{"compound": "diffusion of the pair of substitutional Cu and a vacancy on Co sites along the Σ11 (113)[1-10] symmetric tilt grain boundary in fluorite CoSi2", "method": "DFT (PBEsol)", "remark": "not checked against measurements", "defect segregation energy, E_seg, from the CoSi2 bulk to the boundary (negative for attraction) [eV]": -1.57}
{"compound": "diffusion of the Si self-interstitial along the coincidence interface of Si-terminated CoSi2(111) with Ti(0001)", "system": "matched at 7:12 surface cells, rotated by 10.9°, Ti strained by -2.2% and -2.2%", "method": "r2SCAN meta-GGA", "remark": "this method missed its lab check; an idealized interface; may depend on the cell's width; metastable, as the host can rebuild around the defect; the host has moments that may be an artifact; the defect probably lies lower away from the interface; not relaxed in its magnetic state; the defect's lowest form includes an antisite, and might come apart; the interface was relaxed in a higher electronic state", "defect segregation energy, E_seg, from the CoSi2 bulk to the boundary (negative for attraction) [eV]": -1.11}